First-principles data

MgCdSe2 (space group P-4m2) by r²SCAN+rVV10 -> mean atomic volume 27 Å^3/atom